the reaction Ru(CO)5* → Ru(CO)4* + CO* on Ru(0001) | harmonic transition-state theory on rev-vdW-DF2 (remark: this method missed its lab check on barriers; it probably has a faster way to split; a reactant or product has no intact minimum) | log10 of the backward rate constant in s⁻¹ (300 °C, per site at unit coverages): 10.1
the reaction COOH* → CO2* + H* on Mo(110) precovered with 10.7 O per nm², 1.12 nm² cell | harmonic transition-state theory on optB88-vdW//rev-vdW-DF2 (remark: the same calculation in rev-vdW-DF2 missed its lab check on clean surfaces' barriers; the layer rearranges into a lower form than its reference; the layer has a lower arrangement that the search missed; the barrier may be far too high, as the path may not begin at the reactant's lowest pose; the layer rearranges into a higher form than its reference, and a lower one may exist) | log10 of the backward rate constant in s⁻¹ (300 °C, per site at unit coverages): 1.2
reaction chd* → cyclo[CH2CHCHCHCHCH]* + H* on Si-terminated C49-TiSi2(021) (axes a < c < b), chd: 1,3-cyclohexadiene | harmonic transition-state theory on optB88-vdW//rev-vdW-DF2 (remark: the same calculation in rev-vdW-DF2 missed its lab check on barriers; the surface itself rearranges) | log10 of the backward rate constant in s⁻¹ (300 °C, per site at unit coverages): 4.9
SiI3* → SiI2* + I* on Ni/Si-terminated NiSi(111) | harmonic transition-state theory on r2SCAN+rVV10//rev-vdW-DF2 (remark: the same calculation in rev-vdW-DF2 missed its lab check on barriers; the surface itself rearranges; a bond is so stretched that an adsorbate may be little more than its pieces) | log10 of the backward rate constant in s⁻¹ (300 °C, per site at unit coverages): 2.5
conversion of adsorbed AlI2 and adsorbed NiCl2 into adsorbed AlClI2 and adsorbed NiCl on Al/Ni-terminated NiAl(110) | harmonic transition-state theory on rev-vdW-DF2 (remark: this method missed its lab check on barriers; a pose with a barely broken bond is lower; further bonds break past the saddle) | log10 of the backward rate constant in s⁻¹ (300 °C, per site at unit coverages): 8.5
the reaction Cu(C2H4)* → Cu* + C2H4* on Al-terminated θ-CuAl2(001) | harmonic transition-state theory on rev-vdW-DF2 (remark: this method missed its lab check on barriers; the surface itself rearranges) | log10 of the backward rate constant in s⁻¹ (300 °C, per site at unit coverages): 10.0
Ta(CH2)(CH3)* dissociation to Ta(CH3)* + CH2* on TaSi2(10-12)-Si | harmonic transition-state theory on r2SCAN+rVV10//rev-vdW-DF2 (remark: the same calculation in rev-vdW-DF2 missed its lab check on barriers; the surface itself rearranges) | log10 of the backward rate constant in s⁻¹ (300 °C, per site at unit coverages): 3.8
IrHCl2(a) → IrCl2(a) + H(a) on the Ir(111) facet | harmonic transition-state theory on RPBE//rev-vdW-DF2 (remark: a bond is so stretched that an adsorbate may be little more than its pieces) | log10 of the backward rate constant in s⁻¹ (300 °C, per site at unit coverages): 10.4
oxygen transfer from adsorbed MoOI4 to the Si-terminated (10-11) surface of hexagonal MoSi2 to form adsorbed MoI4 | harmonic transition-state theory on optB88-vdW//rev-vdW-DF2 (remark: the same calculation in rev-vdW-DF2 missed its lab check on barriers; the surface itself rearranges; the saddle has no imaginary mode on a rigid slab; further bonds break past the saddle) | log10 of the backward rate constant in s⁻¹ (300 °C, per site at unit coverages): 4.8
SiH2F(a) → SiH2(a) + F(a) on the Rh(211) facet | harmonic transition-state theory on rev-vdW-DF2 (remark: this method missed its lab check on barriers; only an estimate, as no saddle converged) | log10 of the backward rate constant in s⁻¹ (300 °C, per site at unit coverages): 6.3
CoH(PF3)* → Co(PF3)* + H* on Al/Co-terminated CoAl(110) | harmonic transition-state theory on rev-vdW-DF2 (remark: this method missed its lab check on barriers; the program warned about an electronic state) | log10 of the backward rate constant in s⁻¹ (300 °C, per site at unit coverages): 10.7
Si2H6* dissociation to SiH3SiH2* + H* on Si-terminated RhSi(011), a MnP-type structure indexed with b < a < c | harmonic transition-state theory on RPBE//rev-vdW-DF2 (remark: an adsorbate has partly split; no saddle, as the path falls straight to the products) | log10 of the backward rate constant in s⁻¹ (300 °C, per site at unit coverages): 3.4
SiCl(CH3)3(a) → Si(CH3)3(a) + Cl(a) on the W(110) facet | harmonic transition-state theory on RPBE//rev-vdW-DF2 | log10 of the backward rate constant in s⁻¹ (300 °C, per site at unit coverages): -0.6 | log10 of the reaction probability per collision from the gas (300 °C): -12.1
decomposition AlH3I* → AlH3* + I* over Al-terminated γ-TiAl(110) | harmonic transition-state theory on r2SCAN+rVV10//rev-vdW-DF2 (remark: the same calculation in rev-vdW-DF2 missed its lab check on barriers; the slab's lower magnetic state isn't used) | log10 of the backward rate constant in s⁻¹ (300 °C, per site at unit coverages): 11.5
NbCl* + H* → Nb* + HCl* on NbSi2 (10-12), Si-terminated surface | harmonic transition-state theory on RPBE//rev-vdW-DF2 (remark: the surface itself rearranges) | log10 of the backward rate constant in s⁻¹ (300 °C, per site at unit coverages): 9.1
formation of MoI3* and N* from MoNI3* on the Mo/N-terminated β-Mo2N(001) slab | harmonic transition-state theory on optB88-vdW//rev-vdW-DF2 (remark: the same calculation in rev-vdW-DF2 missed its lab check on barriers; the barrier may be far too high, as the path may not begin at the reactant's lowest pose; only an estimate, as no saddle converged) | log10 of the backward rate constant in s⁻¹ (300 °C, per site at unit coverages): 7.7
the reaction Al(CH3CH(CH2)CH3)2* + TiCpCl3* → Al(CH3CH(CH2)CH3)2Cl* + TiCpCl2* on Al-terminated Al3Ti(110) | harmonic transition-state theory on rev-vdW-DF2 (remark: this method missed its lab check on barriers; the program warned about an electronic state) | log10 of the backward rate constant in s⁻¹ (300 °C, per site at unit coverages): 5.2
SiH3SiH* dissociation to SiH3* + SiH* on Mo3Si(110)-Si | harmonic transition-state theory on r2SCAN+rVV10//rev-vdW-DF2 (remark: the same calculation in rev-vdW-DF2 missed its lab check on barriers) | log10 of the backward rate constant in s⁻¹ (300 °C, per site at unit coverages): 5.8
MoOCl4(a) + H(a) → MoOCl3(a) + HCl(a) on Mo5Si3(110) (Si-terminated) | harmonic transition-state theory on r2SCAN+rVV10//rev-vdW-DF2 (remark: the same calculation in rev-vdW-DF2 missed its lab check on barriers; a bond is so stretched that an adsorbate may be little more than its pieces) | log10 of the backward rate constant in s⁻¹ (300 °C, per site at unit coverages): 0.0
SiClN(C(CH3)(NCH(CH3)2))(CH(CH3)2)* → SiN(C(CH3)(NCH(CH3)2))(CH(CH3)2)* + Cl* on the Ni-terminated δ-Ni2Si(100) surface (axes b < a < c) | harmonic transition-state theory on rev-vdW-DF2 (remark: this method missed its lab check on barriers; the surface itself rearranges) | log10 of the backward rate constant in s⁻¹ (300 °C, per site at unit coverages): 7.9